DFT results

* Sr2Au3Si [Pmm2]: LAK theoretical band gap 0.00 eV
* MgCdSi2As4 [#82]: GLLB-SC orientationally averaged effective hole mass (harmonic average) 0.271 m0
* platinum indium antimonide Pt3InSb [#187]: WC average volume per atom 19.0 Å^3/atom
* MgCdTeS [#6], shear strain of +5.4% between the [001] and [010] directions: r2SCAN+D3(BJ) theoretical band gap 1.44 eV
* HfScCo [Ima2]: SCAN+rVV10 average volume per atom 17.5 Å^3/atom
* Rb2NaRhI2Br4 [C2/m]: LDA (remark: doubtful: the cell and its end members may not have kept one structure) mixing enthalpy with respect to P-3m1 Rb2NaRhBr6 and P-3m1 Rb2NaRhI6 -6.583 meV atom⁻¹
* Y2AgAu3In2 intermetallic [#115]: r2SCAN+rVV10 (remark: doubtful: it includes the strain energy of another functional's geometry) mixing enthalpy with respect to Fm-3m YAg2In and Fm-3m YAu2In -6.607 meV atom⁻¹
* SrHSI [#186]: HLE16 (remark: doubtful) orientationally averaged effective hole mass (harmonic average) 1.669 m0